DFT results

formula	symmetry	system	theory	result
Ag2SiP2	I-42d	-	HSE06 hybrid DFT	volume per atom 18.4 Å^3/atom
ordered Mg0.25Hg0.75S	I-42m	-	r²SCAN+rVV10	volume per atom 24.8 Å^3/atom
Bi2Ga4O9	P21212	temperature: 900, bands: hse06, carriers: electrons, doping: 19	AMSET without the carriers' screening of phonons (r²SCAN's bands fitted to HSE06's, with spin-orbit coupling)	μn at 900 K from AMSET 3 cm² V⁻¹ s⁻¹; AMSET electron mobility along the second-best axis at 900 K 3 cm² V⁻¹ s⁻¹; Fröhlich scattering fraction for electrons in the impurity-free crystal at 900 K 99 %; 1/τ_POP (electrons, pure crystal, 900 K) 702.3 per ps; electron mobility at n = 10¹⁹ cm⁻³ and 900 K (AMSET) 3 cm² V⁻¹ s⁻¹; electron conductivity σn at 900 K (10¹⁹ electrons/cm³, AMSET) 4 S/cm
2H-WTe2	-	-	HSE06 hybrid DFT	calculated smallest direct gap 1.35 eV